crystal	symmetry	functional	density of states within about 0.4 eV of the Fermi level [states/eV per atom]	spin polarisation near the Fermi level [%]	largest spin moment on one atom [μB]
CoV	#221	r2SCAN	0.675	72.09	1.548